Ir(111)-(2×2)-O (θ = 1/4, fcc sites), C atom (in C2H5; bonded to 2 H and C, and to O of the surface) of reacted AlEt3 (split into C4H10Al (on Ir and O) and C2H5 (on O)), coverage 0.98 per nm²; r2SCAN ΔSCF on r2SCAN+rVV10 geometries (remark: its lab check passed, but had no case like this; other products may be lower); core-level C 1s binding energy (from the Fermi level, calibrated to one measured line) 285.84 eV